First-principles data

[HISS] Mn-Au-Ga compound MnAu₂Ga in Fm3̄m, #225, uniaxial [110] strain of +1.2%: average DOS within approximately ±0.2 eV of the Fermi level = 0.248 states/eV per atom, spin polarization near the Fermi level = -14.38 %, highest spin moment of any atom = 4.566 Bohr magnetons
[r2SCAN] KYTe₂ (potassium yttrium telluride) in P3̄m1, #164: D_calc = 4.399 g/cm^3, nearest-neighbor distance averaged over all atoms = 3.222 Å, unit-cell parameter a = 4.463 Å, lattice constant c = 8.388 Å, K-site bond length averaged over the 6 nearest neighbours = 3.556 Å
[rMS-RPBEl] Y-Pd compound YPd in Cmcm, #63: V/N = 23 A^3/atom
[BEEF-vdW] KAsS₂ in P3̄m1, #164 (remark: without LO-TO splitting): maximum zone-center phonon frequency (no LO-TO splitting) = 265 cm^-1
[PBEsol] B₇NAs₆ in R3, #146 (remark: without LO-TO splitting): maximum zone-center phonon frequency (no LO-TO splitting) = 811 cm^-1
[PBEsol] AuPO4 in I-4: shear modulus (VRH average) = 44.43 GPa, polycrystalline Young's modulus (Hill) = 107.1 GPa, elastic tensor component C11 = 236.0 GPa, elastic tensor component C12 = -52.82 GPa, elastic tensor component C13 = 39.89 GPa
[HSE06] ordered In₀.₂₅Al₀.₇₅P in Pmm2, #25: lowest optical phonon frequency at Γ (imaginary shown as negative) = 85.95 cm^-1
[r2SCAN] ordered Ga₀.₈Al₀.₂N in I4̄m2, #119 (remark: without LO-TO splitting): maximum zone-center phonon frequency (no LO-TO splitting) = 783 cm^-1
[PBEsol] V-Mo-Pd compound V₂MoPd in P4/nmm, #129, fixed V₂MoAu cell: average DOS within approximately ±0.2 eV of the Fermi level = 0.783 states/eV per atom
[r2SCAN] ordered Pb₂Si₀.₅Ge₂.₅ in Cm, #8, fixed Sn₄SiGe₅ cell: lowest optical phonon frequency at Γ (imaginary shown as negative) = 24.49 cm^-1
[r2SCAN0] HfPdPb in F-43m: calculated lowest direct bandgap = 2.548 eV
[HSE06] L12-ordered Pt₃Cu (remark: doubtful): average DOS within approximately ±0.4 eV of the Fermi level = 0.547 states/eV per atom